Simulation summary

We ran DFT-PBEsol on NbNiAl2 in I-4m2 (remark: doubtful: it includes the strain energy of another functional's geometry) and found that its E_form is -0.26 eV/atom.
When a (110)-oriented Ta3Ti surface in Fm-3m (7.0 Å film) is calculated with DFT-PBE, the average nearest-neighbor distance is 2.776 Å, the film thickness (nucleus to nucleus) is 4.572 Å and the minimum atomic pair distance r_min is 2.763 Å.
We ran optB88-vdW on a 2D sheet of ordered W0.5Mo0.5Te2 in Pmn21 (4 layers) and found that its electron work function is 4.65 eV.
When a carbon-on-nitrogen substitution (C(N)) (site 2 of 3) in ordered Sc0.75In0.25N in Fmmm (1 in 16) is calculated with DFT-PBE, the unit cell dimension a is 6.410 Å, the lattice parameter b is 9.225 Å, the unit-cell edge length c is 12.94 Å, the ⟨d⟩ from the doped site to its 6 NNs is 2.294 Å and the change in average atomic volume is 0.701 %.
We ran DFT-PBEsol on Al substituting for Sn in CdSnSb2 in R3m (1 in 7) and found that its substitution energy is -0.14 eV.
When a (110)-oriented CoNiIn2 surface in P4/mmm (6.6 Å film) is calculated with DFT-PBEsol, the net magnetic moment μ is 0.14 μB/atom.
When the (001) surface of WMo in Imma (8.9 Å film) is calculated with DFT (LDA), the computed band gap is 0.00 eV.
We ran PBE+D3(BJ) on a 2D sheet of ordered In0.5Ga0.5Se in P-3m1 (1 layer) and found that its computed smallest direct gap is 1.651 eV.
Experiment gives bulk In2O3 (cubic, Ia-3) a band gap of 2.8 eV. We ran HSE06@PBE on the (100) surface of In2O3 in C2/m (17.4 Å film) and found that its computed band gap is 2.11 eV.
When a (010)-oriented InGaAlP3 surface in Imm2 (4.0 Å film) is calculated with HSE06@PBE, the ionization potential is 5.96 eV.
When neutral tellurium on the selenium site (Te(Se)) (6-fold site) in a sheet of ordered Sc2Se1.5Te1.5 (20-atom cell) is calculated with DFT-HSE06, the computed largest Eg near the Fermi energy is 1.397 eV and the computed gap between the highest occupied and lowest unoccupied levels is 1.397 eV.
We ran DFT-r2SCAN on the (11-20) surface of InAlPAs in R3m (6.1 Å film) and found that its CBM depth below vacuum is 4.80 eV.